Simulation summary

Q: What does rigid-ion Morse (force field) give for monoclinic MgSc₂GeO₆ (P2₁/c, no. 14)?
A: The volume is 10.4 Å³ per atom.

Task: estimate the PBEsol result for a (110)-oriented orthorhombic chromium tetraboride surface (Immm, no. 71) (film 7.3 angstroms in thickness) (remark: doubtful).
Answer: surface energy 2.68 J/m²

Q: What does PBE+D3(BJ) give for a sheet of TaAsBr (R3m) (1 layer)?
A: The density of states within about 0.2 eV of the Fermi level is 1.045 states/eV per atom.

Task: estimate the r2SCAN result for a (110)-cut slab of sodium telluride (roughly 8 angstroms thick).
Answer: electron affinity 2.37 eV

Q: What does HSE06 give for a (110)-oriented half-Heusler YAuSn surface (film 4.7 angstroms in thickness)?
A: The calculated smallest direct gap is 0.790 eV.

Q: What does PBE give for rhombohedral scandium gallium oxide ScGaO₃ (R-3, no. 148)?
A: The lattice constant a is 5.220 Å, the lattice constant c is 14.01 Å, the density is 4.902 g/cm³, the mean distance to the nearest neighbour is 1.991 Å and the shortest distance between two atoms is 1.974 Å.

Task: estimate the PBEsol result for orthorhombic ruthenium cobalt iridium silicide RuCo₂IrSi₈ (Cmmm, no. 65).
Answer: density of states within about 0.4 eV of the Fermi level 0.376 states/eV per atom

Task: estimate the PET-OMat-S (machine-learned potential) result for cubic cobalt ruthenium silicide Co₃RuSi₈ (Pm-3m, no. 221).
Answer: energy of formation -0.39 eV per atom

Task: estimate the MACE-MPA-0 (machine-learned potential) result for orthorhombic titanium iridium oxide TiIrO₄ (Cmmm, no. 65).
Answer: lowest optical phonon at the zone centre (negative if imaginary) -174.8 cm⁻¹

Task: estimate the PET-OMat-S (machine-learned potential) result for rhombohedral Ge₉Si (R3m, no. 160).
Answer: bulk modulus 58 GPa

Q: What does PBE+D3(BJ) give for a sheet of BiSbSeTe2 (R3m) (2 layers)?
A: The calculated smallest direct gap is 0.479 eV.

Task: estimate the PBE+D4 result for the neutral point defect V_Zn (site 3 of 3) in 6H-zinc sulfide (sulfur-rich, 36 atoms/cell) (remark: doubtful: it includes the strain energy of another functional's geometry).
Answer: defect formation energy 1.96 eV

Q: What does PBEsol give for a (100)-oriented rutile titanium dioxide surface (film 11.5 angstroms in thickness)?
A: The calculated band gap is 2.12 eV.
As measured, bulk TiO2 (rutile, P42/mnm) has a band gap of 3.1 eV (bulk).

Task: estimate the PBE result for monoclinic HfSnGe₄Si₂O₁₆ (C2/m, no. 12).
Answer: mean electron mass 0.30 electron masses

Q: What does MACE-MPA-0 (machine-learned potential) give for monoclinic Ag-Cu-Sn compound Ag₂CuSn (P2₁/m, no. 11)?
A: The energy of formation is 0.03 eV per atom.

Q: What does HSE06@PBE give for cubic ZrO2 (Fm-3m)?
A: The calculated widest gap near the Fermi level is 5.332 eV and the calculated gap between filled and empty levels is 5.332 eV.
Experimentally, ZrO2 (Fm-3m) has a band gap of 5.8 eV (cubic fluorite, indirect).